{"formula": "trigonal Mg₆Rh₂Pt", "sg": "P-3m1", "case": "Ir_Pt defect, 1 in 4", "xc": "GGA-PBEsol", "substitution energy [eV]": 1.13}
{"formula": "zinc silicate-II", "case": "Rh_Si defect, 1 in 6", "xc": "r²SCAN-L", "remark": "doubtful: it includes the strain energy of another functional's geometry", "substitution energy [eV]": 8.66}
{"formula": "tetragonal TiPd₂", "sg": "I4/mmm", "case": "vanadium incorporated on the palladium sublattice, 1 in 18", "xc": "r²SCAN", "substitution energy [eV]": 0.97}
{"formula": "tetragonal Ca₂Zn₄InGa₃", "sg": "P-4m2", "case": "Mg_In defect, 1 in 4", "xc": "optB88-vdW", "remark": "doubtful: it includes the strain energy of another functional's geometry", "substitution energy [eV]": -0.13}
{"formula": "MgHg4Te5", "sg": "Cm", "case": "Al substituting for Hg (site 3 of 4), 1 in 12", "xc": "GGA-PBEsol", "remark": "doubtful", "substitution energy [eV]": -0.17}
{"formula": "tetragonal TaW₃", "sg": "P4/mmm", "case": "Mo_W defect (next to 8 W), 1 in 24", "xc": "r²SCAN", "substitution energy [eV]": 0.04}
{"formula": "tetragonal Mg₂ZnO₃", "sg": "P4₂/mmc", "case": "Al_Zn defect, 1 in 8", "xc": "HSE06", "remark": "doubtful: it includes the strain energy of another functional's geometry", "substitution energy [eV]": -2.32}
{"formula": "cubic Hg₃Se₂Cl₂", "sg": "I2₁3", "case": "P_Se defect, 1 in 8", "xc": "GGA-PBEsol", "substitution energy [eV]": 1.59}
{"formula": "orthorhombic Cu₂SiO₃", "sg": "Cmc2₁", "case": "Ga_Si defect, 1 in 6", "xc": "MACE-MPA-0 (machine-learned potential)", "substitution energy [eV]": 2.71}
{"formula": "Ruddlesden–Popper Ba₃Sn₂O₇", "case": "Ta_Sn defect, 1 in 4", "xc": "mBEEF", "remark": "doubtful: it includes the strain energy of another functional's geometry", "substitution energy [eV]": -3.02}
{"formula": "monoclinic BaCuSi₂P₃", "sg": "P2₁/m", "case": "Al_Si defect, 1 in 8", "xc": "r²SCAN", "substitution energy [eV]": 0.08}
{"formula": "orthorhombic BaCu₂SnSe₄ (BCTSe)", "sg": "Ama2", "case": "vanadium incorporated on the tin sublattice, 1 in 4", "xc": "HSE06", "remark": "doubtful: it includes the strain energy of another functional's geometry", "substitution energy [eV]": -0.68}
{"formula": "9R-barium ruthenate", "sg": "R-3m", "case": "Ag_Ru defect (site 2 of 2), 1 in 6", "xc": "r²SCAN", "substitution energy [eV]": 3.39}
{"formula": "Fe5NiB6", "sg": "Amm2", "case": "Se substituting for B (site 1 of 4), 1 in 18", "xc": "r²SCAN", "remark": "doubtful: the cell isn't fully relaxed", "substitution energy [eV]": 5.01}
{"formula": "hexagonal Zn₄S₃Se", "sg": "P6₃mc", "case": "Te_Se defect, 1 in 6", "xc": "GGA-PBEsol", "substitution energy [eV]": 0.92}
{"formula": "cubic indium(III) arsenide", "sg": "F-43m", "case": "Ti_In defect, 1 in 16", "xc": "LDA", "remark": "doubtful: it includes the strain energy of another functional's geometry", "substitution energy [eV]": 0.37}